DFT results

[DFT-PBEsol] CoSi2 (cobalt disilicide) in Fm-3m, randomly placed Co atoms on Si sites, defect site fraction 12.1/100 overall, 18% on Si sites, spin-polarized with FM initial guess: typical nearest-neighbour Co–Co separation = 2.29 Å, typical shortest Co–Si distance for each Co atom = 2.28 Å, typical nearest-neighbour Si–Si separation = 2.63 Å